Simulation summary

PBEsol + Landauer transport run on Σ5 (310)[001] symmetrical tilt grain boundary of CsCl-type RuAl with interstitial fluorine, solute coverage 1.18 atoms/nm² (remark: the same calculation in r2SCAN missed its lab check on pure metals' clean boundaries; may not be converged) finished: change in specific resistance relative to the clean grain boundary = 0.010 fΩ m², Sharvin-corrected specific resistance = 2.26 fΩ m², mean electron reflectance = 74.8 %, Landauer conductance per unit area = 0.3313 ×10¹⁵ S/m²
PBEsol ΔSCF on r2SCAN+rVV10 geometries run on α-cristobalite SiO2(101) with 4.9 single silanols per nm², O atom (in C4H12NOSi; bonded to C and Si; accepting an H bond from O) of the adsorbed product of the step O-SiMe2(NMe2)* + N2O → O-SiMe(NMe2)(OMe)* + N2 (earlier: SiMe2(NMe2)2 binds at O-H and loses NMe2 as HNMe2), coverage 0.61 per nm² (remark: its lab check passed, but had no case like this; the product may have lower forms) finished: EB(O 1s) (adsorbate-free surface E_vac = 0, calibrated to one experimental line) = 538.43 eV, O 1s binding energy shift relative to the substrate peak = 0.49 eV